Relaxed structures from a DFT study of interstitial O near the interface of amorphous Al2O3 on amorphous In3GaZn2O8

They can include metastable forms and reference structures, such as a clean host or a free molecule. Learned potentials proposed many of the starting structures, and made any amorphous part.

A periodic cell (Al52Ga10In30O159Zn20, charge +1, net moment 1 μB), relaxed in r2SCAN:
271
Lattice="11 0 0 0 11 0 0 0 26.1985" pbc="T T T"
O 7.543 9.447 0.236
O 0.344 10.106 0.21
In 8.26 3.506 0.326
In 2.562 3.644 0.649
O 5.543 7.11 0.63
Zn 3.606 0.25 0.737
Zn 6.903 0.208 0.773
O 5.972 3.16 1.127
Ga 5.707 5.207 1.058
O 9.183 5.165 1.061
In 9.406 9.205 1.088
In 3.482 7.42 1.152
O 1.339 7.799 1.19
In 10.935 6.243 1.274
O 3.815 5.179 1.418
Zn 0.034 2.211 1.576
O 9.172 2.251 1.676
O 3.293 9.611 1.749
O 3.353 1.911 1.819
Zn 1.346 9.756 2.004
O 5.866 0.051 2.408
O 9.401 7.521 2.376
O 1.311 3.408 2.46
O 0.866 0.665 2.646
O 8.852 10.555 2.589
In 5.316 2.05 2.74
Zn 8.407 5.732 2.737
O 6.499 5.601 2.755
O 3.964 7.179 3.248
Ga 2.292 1.719 3.409
Zn 3.993 5.087 3.429
Zn 8.844 2.716 3.485
O 0.533 6.401 3.536
Ga 10.307 0.02 3.62
In 4.211 9.529 3.617
O 0.191 9.345 3.668
O 7.142 1.968 3.925
O 4.637 3.443 4.101
O 9.428 4.49 4.055
Ga 10.171 7.658 4.083
In 7.226 10.693 4.11
O 3.552 0.477 4.246
In 0.619 4.336 4.211
Zn 2.284 7.071 4.317
O 6.06 8.961 4.298
In 6.198 6.892 4.494
O 10.033 1.528 4.602
O 2.53 5.228 4.881
O 8.444 7.099 4.945
O 1.749 2.561 4.998
O 2.86 8.732 5.202
Zn 1.083 9.418 5.437
In 6.204 2.931 5.549
O 8.869 10.174 5.484
O 6.666 5.036 5.636
O 10.803 7.949 5.883
O 6.38 0.548 5.991
Zn 4.293 0.614 6.024
In 8.74 5.063 6.005
O 10.874 4.337 6.316
O 5.027 6.948 6.275
In 9.003 1.107 6.375
In 2.91 3.929 6.415
Zn 1.133 1.514 6.508
O 4.466 2.483 6.623
O 8.032 3.025 6.697
In 8.818 8.41 6.747
O 0.905 10.655 6.86
In 3.852 8.354 7.118
O 0.797 4.845 7.312
Zn 5.722 5.498 7.315
O 10.521 2.24 7.369
Zn 0.302 6.731 7.353
O 9.31 6.396 7.592
O 4.268 10.391 7.59
O 2.118 2.541 7.862
O 1.783 7.911 7.908
O 7.149 8.758 7.917
In 6.432 10.787 7.987
O 4.059 4.724 8.143
O 8.401 0.606 8.321
Ga 0.894 9.575 8.314
In 4.04 2.521 8.738
In 7.776 2.816 8.819
O 10.144 9.149 8.805
O 5.984 1.723 8.918
O 6.782 4.863 8.866
In 0.425 3.177 9.09
Zn 8.596 5.615 9.244
O 4.375 8.088 9.222
O 9.43 3.879 9.691
Zn 2.292 7.585 9.844
In 6.562 8.166 9.855
O 1.832 9.72 9.891
In 3.993 10.126 9.908
O 10.936 1.292 10.028
In 9.279 0.093 10.143
O 3.391 1.093 10.12
In 4.786 5.231 10.082
O 6.135 10.214 10.146
O 1.902 3.801 10.396
O 8.493 7.215 10.383
Ga 10.141 8.074 10.367
Zn 1.555 0.541 10.637
O 0.521 6.916 10.562
O 4.684 3.281 10.744
O 7.991 1.681 10.845
Zn 5.981 1.634 10.929
O 3.201 6.381 11.07
O 6.008 6.536 11.13
O 9.855 9.555 11.516
Ga 3.048 2.799 11.596
In 1.443 5.352 11.843
In 9.17 3.013 11.878
O 3.764 9.56 12.03
Zn 7.849 6.454 12.144
O 2.064 1.375 12.305
In 4.51 7.503 12.327
O 10.848 4.007 12.376
O 7.906 4.583 12.566
O 5.331 1.249 12.691
O 6.268 8.584 12.697
Zn 5.533 10.363 12.838
O 2.93 4.144 12.853
O 10.003 1.409 13.248
Ga 9.926 9.012 13.302
O 8.719 7.602 13.483
Ga 0.814 1.468 13.6
O 0.629 8.416 13.715
In 2.464 9.494 13.651
O 0.885 5.705 13.97
O 3.398 7.548 14.017
Al 10.944 4.257 14.106
Ga 5.896 2.09 14.201
O 5.681 3.932 14.25
Al 7.524 4.264 14.267
O 7.714 2.453 14.418
Zn 3.85 4.535 14.39
In 7.145 8.518 14.599
O 1.324 10.99 14.572
O 0.911 2.923 14.717
O 6.358 10.47 14.682
O 9.416 9.958 14.827
O 9.42 4.549 14.943
Al 0.748 7.119 14.928
In 9.13 1.105 15.194
O 7.272 5.755 15.337
O 3.056 9.412 15.723
O 10.205 7.282 15.842
O 5.248 1.601 15.918
O 4.048 5.797 15.926
Al 8.976 5.988 15.924
Al 3.633 7.66 15.865
O 5.616 7.713 15.954
O 1.908 6.899 16.209
Al 6.139 0.089 16.294
O 2.999 3.554 16.275
Al 9.768 8.985 16.314
Al 1.815 10.557 16.274
Al 5.772 5.885 16.398
Al 1.21 2.675 16.473
O 8.08 8.501 16.63
O 10.372 2.098 16.67
Al 2.365 5.217 16.707
O 7.823 0.431 16.784
O 2.034 1.18 16.885
Al 4.539 2.903 16.943
O 0.284 9.748 16.943
O 0.636 4.331 17.057
O 5.744 4.208 17.217
Al 9.776 3.594 17.436
O 5.49 9.877 17.403
O 8.886 5.172 17.491
Al 6.537 8.307 17.496
O 8.038 2.906 17.852
O 3.839 7.782 17.867
O 6.628 6.436 17.972
Al 7.272 4.487 18.115
O 2.581 10.293 18.217
Al 7.913 1.247 18.347
Al 4.077 9.436 18.349
O 4.201 2.063 18.436
O 2.536 5.33 18.461
Al 2.535 1.171 18.708
Al 0.827 9.646 18.681
O 1.42 2.601 18.85
Al 2.703 6.99 18.959
Al 1.101 4.397 19.106
O 6.466 0.63 19.17
O 10.181 3.519 19.227
O 1.321 8.027 19.173
O 6.825 8.582 19.251
O 10.142 9.11 19.277
O 9.32 0.907 19.374
O 0.022 5.775 19.482
O 0.773 0.229 19.582
Al 10.879 1.878 19.569
Al 7.214 6.852 19.699
Al 5.066 1.581 19.94
O 7.506 4.78 19.877
Al 10.662 7.466 19.937
Al 9.429 5.067 20.03
O 8.917 6.843 20.091
O 4.522 9.398 20.144
Al 6.372 10.032 20.291
Al 9.469 10.374 20.264
O 3.358 0.915 20.386
O 3.421 6.814 20.557
O 5.902 2.883 20.929
O 1.816 4.346 20.924
O 5.923 6.434 20.872
O 7.963 10.229 21.083
O 0.41 1.929 21.309
Al 6.12 4.684 21.305
Al 4.808 7.8 21.303
O 5.566 0.408 21.393
Al 0.933 0.212 21.478
Al 3.782 10.521 21.472
Al 2.938 5.524 21.649
O 0.169 7.449 21.647
O 2.074 9.855 21.559
O 9.818 4.654 21.721
O 10.399 10.407 21.743
O 6.146 8.813 21.975
Al 1.366 3.116 22.11
O 4.356 4.59 22.192
Al 6.451 1.745 22.251
Al 1.711 8.175 22.406
Al 0.143 5.778 22.59
O 3.617 8.283 22.605
Al 7.559 9.534 22.649
O 8.138 2.204 22.696
O 7.179 4.821 22.817
O 1.916 6.331 22.835
O 2.773 2.399 22.972
Al 8.759 3.947 22.951
O 3.978 10.907 23.287
O 1 0.438 23.431
O 0.706 4.071 23.39
Al 10.438 9.968 23.424
Al 4.125 3.413 23.5
O 8.976 8.865 23.474
O 7.044 0.006 23.623
O 5.575 2.396 23.668
Al 2.65 0.859 23.868
O 10.002 5.963 23.917
O 0.75 8.826 23.887
O 5 6.403 24.073
Al 8.381 1.261 24.224
Al 6.547 5.728 24.232
Al 4.112 7.854 24.227
Al 5.389 10.734 24.344
Al 9.25 7.386 24.468
O 9.8 0.266 24.558
O 9.318 3.441 24.596
O 5.354 9.044 24.835
O 7.551 7.074 24.86
Al 0.028 3.904 24.986
Al 0.513 0.612 25.31
O 3.977 3.367 25.279
O 2.801 8.009 25.377
O 2.335 0.595 25.538
O 7.434 1.745 25.641
Al 5.657 2.565 25.576
O 6.556 4.564 25.56
Al 1.04 8.471 25.648
O 5.17 0.725 25.8
O 0.432 2.324 25.828
Al 6.522 8.161 25.844
O 10.254 7.805 25.87
O 0.941 4.891 26.161

A periodic cell (Al52Ga10In30O159Zn20, charge +1, net moment 1 μB), relaxed in r2SCAN:
271
Lattice="11 0 0 0 11 0 0 0 26.1985" pbc="T T T"
O 0.389 10.119 0.216
O 7.574 9.447 0.265
In 8.325 3.483 0.358
In 2.578 3.763 0.596
O 5.618 7.127 0.635
Zn 6.907 0.188 0.803
Zn 3.588 0.367 0.767
Ga 5.788 5.24 1.045
O 6.028 3.172 1.141
O 9.264 5.151 1.089
In 3.537 7.452 1.108
In 9.431 9.157 1.136
O 1.382 7.764 1.194
O 3.905 5.208 1.409
In 0.101 6.095 1.372
Zn 0.077 2.446 1.571
O 3.31 9.697 1.732
O 9.216 2.281 1.793
O 3.332 2.055 1.902
Zn 1.376 9.752 1.963
O 1.088 3.986 2.229
O 9.444 7.501 2.446
O 5.877 0.086 2.456
O 0.882 0.84 2.58
O 8.886 10.559 2.62
In 5.408 2.1 2.77
O 6.557 5.591 2.788
Zn 8.489 5.717 2.77
O 4.029 7.274 3.169
Zn 4.19 5.102 3.385
Ga 10.374 0.136 3.527
Ga 2.382 1.593 3.459
Zn 8.946 2.731 3.622
O 0.598 6.533 3.646
O 0.254 9.456 3.622
In 4.305 9.489 3.569
O 7.24 1.951 3.993
Ga 10.188 7.732 4.14
O 4.749 3.439 4.167
In 0.724 4.47 4.228
O 9.55 4.504 4.17
In 7.264 10.702 4.165
O 3.519 0.378 4.287
Zn 2.392 7.108 4.256
O 6.151 8.937 4.27
In 6.355 6.884 4.564
O 2.745 5.266 4.744
O 10.149 1.472 4.757
O 1.746 2.619 4.879
O 8.504 7.08 5.037
O 2.966 8.709 5.209
Zn 1.205 9.458 5.334
In 6.254 2.831 5.649
O 8.78 10.143 5.606
O 6.769 4.954 5.712
O 10.811 8.132 5.899
O 6.286 0.527 6.007
Zn 4.223 0.551 6.072
In 8.837 4.97 6.126
In 2.997 3.977 6.298
O 5.118 6.941 6.288
Zn 1.019 1.608 6.4
O 0.749 4.954 6.439
In 9.06 1 6.514
O 4.407 2.439 6.622
O 8.115 2.907 6.797
O 1.312 10.684 6.763
In 8.816 8.406 6.858
O 10.699 4.04 6.955
In 3.881 8.305 7.143
Zn 0.357 6.736 7.19
Zn 5.764 5.476 7.33
O 9.408 6.416 7.633
O 4.239 10.346 7.633
O 1.989 2.725 7.716
O 10.711 1.333 7.781
O 1.788 7.897 7.877
O 7.122 8.746 8.027
In 6.356 10.762 8.02
O 4.059 4.732 8.11
Ga 0.902 9.61 8.199
O 8.274 0.58 8.424
In 3.905 2.546 8.71
O 10.153 9.178 8.731
O 5.858 1.719 8.908
In 7.659 2.796 8.9
O 6.779 4.85 8.895
In 0.29 3.052 9.033
Zn 8.614 5.605 9.251
O 4.321 8.086 9.269
O 9.371 3.837 9.671
Zn 2.266 7.561 9.815
O 1.725 9.754 9.848
In 3.881 10.151 9.908
O 3.184 1.119 10.036
In 6.525 8.21 9.984
In 4.776 5.208 10.082
In 9.207 0.105 10.199
O 6.015 10.258 10.198
O 1.8 3.735 10.331
Ga 10.14 8.084 10.299
O 8.489 7.214 10.377
O 10.734 1.459 10.466
O 0.507 6.919 10.54
Zn 1.383 0.517 10.671
O 4.594 3.253 10.711
Zn 5.888 1.616 10.934
O 7.876 1.681 10.892
O 3.169 6.336 11.05
O 5.99 6.495 11.157
O 9.831 9.533 11.489
Ga 2.951 2.747 11.552
In 9.228 2.925 11.842
In 1.402 5.317 11.801
O 3.692 9.539 12.01
Zn 7.877 6.369 12.12
O 2.041 1.306 12.327
In 4.462 7.486 12.306
O 10.827 4.018 12.382
O 7.922 4.513 12.546
O 6.231 8.599 12.626
O 5.236 1.239 12.7
O 2.872 4.094 12.816
Zn 5.48 10.361 12.809
O 9.979 1.399 13.304
Ga 9.898 8.976 13.28
O 8.675 7.579 13.451
Ga 0.794 1.441 13.626
O 0.601 8.387 13.698
In 2.427 9.484 13.651
O 0.896 5.677 13.975
O 3.377 7.54 14.006
Al 10.938 4.239 14.11
Ga 5.85 2.077 14.194
O 5.649 3.92 14.215
Al 7.511 4.224 14.244
Zn 3.811 4.502 14.347
O 7.663 2.421 14.451
In 7.109 8.497 14.558
O 1.282 10.957 14.593
O 0.9 2.903 14.728
O 6.321 10.441 14.663
O 9.387 9.926 14.805
O 9.409 4.519 14.943
Al 0.734 7.095 14.919
In 9.099 1.085 15.214
O 7.255 5.716 15.319
O 3.038 9.393 15.718
O 10.183 7.252 15.821
O 5.215 1.575 15.914
O 4.026 5.771 15.893
Al 8.954 5.957 15.915
Al 3.617 7.642 15.852
O 5.599 7.687 15.929
O 1.893 6.886 16.205
Al 6.114 0.064 16.276
O 2.979 3.529 16.276
Al 9.745 8.955 16.289
Al 1.794 10.528 16.283
Al 5.752 5.854 16.372
Al 1.196 2.651 16.486
O 8.059 8.472 16.605
O 10.358 2.072 16.686
Al 2.353 5.199 16.689
O 7.794 0.401 16.789
O 2.02 1.152 16.889
Al 4.515 2.875 16.945
O 0.258 9.716 16.945
O 0.62 4.313 17.065
O 5.722 4.182 17.206
Al 9.758 3.571 17.439
O 5.475 9.854 17.392
O 8.866 5.146 17.488
Al 6.521 8.283 17.478
O 8.018 2.878 17.855
O 3.834 7.763 17.855
O 6.607 6.413 17.954
Al 7.25 4.46 18.104
O 2.567 10.263 18.22
Al 4.069 9.415 18.349
Al 7.895 1.218 18.352
O 4.186 2.034 18.444
O 2.531 5.314 18.443
Al 2.518 1.141 18.713
Al 0.809 9.619 18.682
O 1.405 2.579 18.838
Al 2.697 6.972 18.946
Al 1.099 4.38 19.091
O 6.453 0.602 19.188
O 10.162 3.498 19.232
O 1.31 8.001 19.169
O 6.815 8.563 19.238
O 10.137 9.095 19.303
O 9.308 0.886 19.379
O 0.021 5.748 19.499
O 0.766 0.208 19.58
Al 10.867 1.858 19.564
Al 7.203 6.832 19.678
Al 5.049 1.552 19.95
O 7.487 4.757 19.867
Al 10.653 7.445 19.938
Al 9.414 5.049 20.024
O 8.907 6.822 20.063
O 4.52 9.38 20.146
Al 6.371 10.004 20.299
Al 9.468 10.361 20.285
O 3.342 0.888 20.402
O 3.429 6.8 20.538
O 5.892 2.856 20.937
O 1.851 4.317 20.889
O 5.923 6.417 20.863
O 7.96 10.215 21.096
O 0.422 1.912 21.302
Al 6.114 4.667 21.296
Al 4.814 7.786 21.288
O 5.55 0.38 21.414
Al 0.937 0.197 21.475
Al 3.778 10.492 21.497
Al 2.949 5.507 21.626
O 0.153 7.436 21.65
O 2.066 9.835 21.57
O 9.773 4.673 21.73
O 10.398 10.411 21.764
O 6.159 8.788 21.972
Al 1.396 3.098 22.079
O 4.367 4.586 22.196
Al 6.446 1.717 22.253
Al 1.706 8.157 22.409
Al 0.15 5.768 22.568
O 3.632 8.282 22.593
O 8.138 2.166 22.694
Al 7.569 9.51 22.663
O 7.165 4.797 22.812
O 1.928 6.321 22.802
Al 8.729 3.901 22.927
O 2.789 2.399 22.978
O 0.697 4.063 23.315
O 3.963 10.898 23.326
O 1.002 0.421 23.459
Al 4.146 3.407 23.504
O 8.999 8.866 23.492
Al 10.467 9.982 23.454
O 7.045 10.989 23.64
O 5.591 2.375 23.681
Al 2.641 0.874 23.89
O 0.756 8.799 23.895
O 10.109 5.959 23.979
O 5.029 6.41 24.095
Al 8.373 1.231 24.233
Al 6.575 5.723 24.231
Al 4.142 7.866 24.214
Al 5.389 10.747 24.37
Al 9.31 7.383 24.488
O 9.807 0.277 24.586
O 9.293 3.493 24.58
O 7.596 7.067 24.843
O 5.388 9.049 24.835
Al 0.001 4.039 24.911
O 4.025 3.393 25.285
Al 0.498 0.683 25.352
O 2.831 8.038 25.367
O 2.324 0.739 25.576
Al 5.698 2.584 25.59
O 6.608 4.565 25.57
O 7.467 1.74 25.668
Al 1.042 8.442 25.659
O 5.185 0.743 25.835
O 0.37 2.424 25.813
Al 6.575 8.166 25.825
O 10.269 7.818 25.905
O 1.049 5.018 25.968

A periodic cell (Al52Ga10In30O159Zn20, charge +1, net moment 1 μB), relaxed in r2SCAN:
271
Lattice="11 0 0 0 11 0 0 0 26.1985" pbc="T T T"
O 7.556 9.455 0.247
O 0.37 10.109 0.213
In 8.3 3.509 0.338
In 2.559 3.752 0.597
O 5.588 7.136 0.636
Zn 6.917 0.205 0.803
Zn 3.583 0.348 0.767
Ga 5.758 5.243 1.044
O 5.988 3.182 1.129
O 9.25 5.155 1.097
In 3.514 7.454 1.122
In 9.416 9.153 1.101
O 1.361 7.764 1.194
O 3.871 5.213 1.409
In 0.086 6.092 1.367
Zn 0.056 2.422 1.575
O 9.188 2.281 1.74
O 3.288 9.684 1.745
O 3.299 2.038 1.898
Zn 1.35 9.749 1.972
O 1.073 3.961 2.229
O 5.851 0.094 2.435
O 9.44 7.512 2.425
O 0.867 0.819 2.578
O 8.854 10.556 2.571
In 5.36 2.106 2.752
O 6.541 5.599 2.769
Zn 8.464 5.75 2.76
O 4.003 7.256 3.197
Zn 4.116 5.11 3.392
Ga 10.332 0.123 3.507
Ga 2.353 1.592 3.47
Zn 8.887 2.76 3.555
O 0.578 6.515 3.637
O 0.231 9.456 3.639
In 4.259 9.49 3.59
O 7.181 1.978 3.952
Ga 10.184 7.736 4.12
In 7.247 10.709 4.125
O 4.682 3.447 4.152
In 0.696 4.442 4.223
O 9.524 4.507 4.175
O 3.512 0.391 4.301
Zn 2.352 7.114 4.291
O 6.117 8.957 4.265
In 6.297 6.9 4.529
O 10.041 1.507 4.639
O 2.688 5.267 4.79
O 1.725 2.609 4.895
O 8.476 7.093 5.001
O 2.913 8.73 5.223
Zn 1.151 9.495 5.388
O 8.802 10.156 5.547
In 6.221 2.874 5.606
O 6.703 4.995 5.657
O 10.797 8.101 5.893
O 6.339 0.536 6
Zn 4.279 0.549 6.065
In 8.757 5.021 6.084
In 3.01 3.956 6.314
O 5.096 6.957 6.278
In 9.003 1.062 6.414
O 0.697 4.92 6.448
Zn 1.153 1.561 6.486
O 4.431 2.429 6.624
O 8.04 2.972 6.752
In 8.816 8.425 6.814
O 1.12 10.669 6.873
O 10.655 4.183 7.115
In 3.869 8.311 7.138
Zn 0.333 6.737 7.201
Zn 5.765 5.501 7.325
O 10.55 1.971 7.481
O 9.373 6.418 7.61
O 4.27 10.345 7.621
O 2.06 2.739 7.787
O 1.789 7.842 7.896
O 7.135 8.74 7.982
In 6.406 10.767 8.013
O 4.088 4.733 8.113
Ga 0.913 9.534 8.271
O 8.352 0.568 8.368
In 3.963 2.537 8.727
O 10.158 9.141 8.78
O 5.92 1.716 8.916
In 7.729 2.787 8.867
O 6.804 4.856 8.876
In 0.352 3.078 9.131
O 4.359 8.062 9.25
Zn 8.629 5.596 9.255
O 9.39 3.839 9.732
Zn 2.279 7.543 9.846
In 6.548 8.171 9.925
O 1.801 9.672 9.885
In 3.951 10.118 9.907
O 3.276 1.081 10.053
In 4.788 5.213 10.077
In 9.23 0.073 10.183
O 10.86 1.304 10.243
O 6.085 10.222 10.183
Ga 10.145 8.058 10.345
O 1.849 3.759 10.393
O 8.494 7.197 10.388
O 0.51 6.889 10.571
Zn 1.493 0.465 10.684
O 4.63 3.258 10.727
Zn 5.931 1.613 10.929
O 7.933 1.659 10.878
O 3.19 6.337 11.072
O 6.003 6.5 11.153
O 9.839 9.521 11.512
Ga 3.001 2.766 11.591
In 1.419 5.32 11.848
In 9.172 2.958 11.894
O 3.733 9.54 12.024
Zn 7.862 6.402 12.143
O 2.071 1.323 12.328
In 4.489 7.482 12.323
O 10.832 3.983 12.399
O 7.908 4.543 12.58
O 5.283 1.236 12.694
O 6.251 8.579 12.668
Zn 5.508 10.351 12.823
O 2.9 4.106 12.854
O 9.992 1.383 13.276
Ga 9.91 8.979 13.3
O 8.696 7.574 13.482
Ga 0.807 1.444 13.613
O 0.614 8.386 13.711
In 2.445 9.475 13.652
O 0.879 5.675 13.988
O 3.385 7.532 14.013
Al 10.936 4.229 14.128
Ga 5.874 2.066 14.2
O 5.665 3.909 14.248
Al 7.51 4.232 14.276
O 7.693 2.421 14.429
Zn 3.833 4.503 14.383
In 7.126 8.503 14.585
O 1.296 10.957 14.58
O 0.902 2.893 14.736
O 6.34 10.453 14.674
O 9.398 9.929 14.822
Al 0.736 7.096 14.932
O 9.412 4.514 14.973
In 9.12 1.081 15.209
O 7.261 5.723 15.343
O 3.049 9.395 15.72
O 10.193 7.258 15.843
O 5.233 1.581 15.921
O 4.035 5.778 15.914
Al 8.96 5.968 15.934
Al 3.624 7.645 15.861
O 5.606 7.693 15.944
O 1.9 6.888 16.21
Al 6.127 0.069 16.288
O 2.988 3.534 16.281
Al 9.754 8.961 16.31
Al 1.804 10.532 16.275
Al 5.757 5.865 16.395
Al 1.204 2.652 16.496
O 8.067 8.475 16.624
O 10.364 2.071 16.69
Al 2.356 5.202 16.697
O 7.809 0.407 16.79
O 2.033 1.153 16.883
Al 4.525 2.88 16.949
O 0.27 9.725 16.944
O 0.623 4.32 17.055
O 5.726 4.189 17.22
Al 9.762 3.579 17.429
O 5.482 9.859 17.4
O 8.873 5.158 17.507
Al 6.525 8.29 17.491
O 8.024 2.887 17.848
O 3.837 7.767 17.861
O 6.61 6.421 17.969
Al 7.255 4.466 18.115
O 2.574 10.268 18.221
Al 7.901 1.228 18.351
O 4.189 2.039 18.444
O 2.531 5.318 18.449
Al 4.073 9.419 18.353
Al 2.524 1.144 18.71
Al 0.817 9.627 18.681
O 1.409 2.584 18.822
Al 2.697 6.977 18.95
Al 1.097 4.385 19.092
O 6.456 0.613 19.183
O 10.171 3.504 19.222
O 1.312 8.008 19.168
O 6.816 8.57 19.248
O 10.137 9.102 19.29
O 9.311 0.892 19.378
O 0.021 5.757 19.489
O 0.771 0.216 19.572
Al 10.869 1.863 19.555
Al 7.203 6.84 19.691
Al 5.051 1.562 19.95
O 7.488 4.762 19.875
Al 10.653 7.452 19.932
Al 9.416 5.055 20.012
O 8.908 6.829 20.064
O 4.519 9.387 20.148
Al 6.368 10.015 20.301
Al 9.464 10.365 20.278
O 3.342 0.898 20.4
O 3.426 6.806 20.543
O 5.89 2.865 20.939
O 1.844 4.321 20.889
O 5.922 6.424 20.872
O 7.958 10.224 21.094
O 0.42 1.917 21.293
Al 6.112 4.672 21.301
Al 4.809 7.792 21.296
O 5.551 0.39 21.408
Al 0.935 0.202 21.469
Al 3.775 10.502 21.491
Al 2.941 5.513 21.629
O 0.15 7.445 21.643
O 2.065 9.841 21.564
O 9.781 4.666 21.711
O 10.397 10.413 21.755
O 6.152 8.8 21.977
Al 1.386 3.103 22.078
O 4.359 4.59 22.195
Al 6.445 1.725 22.256
Al 1.7 8.163 22.405
Al 0.135 5.773 22.562
O 3.621 8.283 22.596
O 8.134 2.186 22.694
Al 7.561 9.527 22.663
O 7.165 4.809 22.815
O 1.914 6.323 22.803
Al 8.738 3.926 22.93
O 2.777 2.402 22.978
O 0.685 4.065 23.317
O 3.961 10.905 23.315
Al 10.46 9.989 23.445
O 0.995 0.426 23.451
Al 4.134 3.412 23.502
O 8.99 8.879 23.486
O 7.037 0.007 23.635
O 5.579 2.385 23.678
Al 2.636 0.871 23.884
O 10.045 5.959 23.934
O 0.75 8.807 23.889
O 5.014 6.414 24.092
Al 8.376 1.257 24.233
Al 6.563 5.736 24.228
Al 4.125 7.868 24.218
Al 5.381 10.752 24.366
Al 9.285 7.39 24.471
O 9.802 0.284 24.582
O 9.299 3.472 24.58
O 7.574 7.084 24.842
O 5.366 9.056 24.833
Al 0.011 3.991 24.919
Al 0.498 0.665 25.349
O 4.005 3.393 25.282
O 2.815 8.033 25.371
O 2.322 0.7 25.568
Al 5.675 2.576 25.585
O 6.598 4.584 25.571
O 7.447 1.752 25.66
Al 1.03 8.438 25.653
O 5.169 0.745 25.83
O 0.394 2.404 25.817
Al 6.549 8.174 25.825
O 10.261 7.805 25.883
O 1.025 5.008 25.966
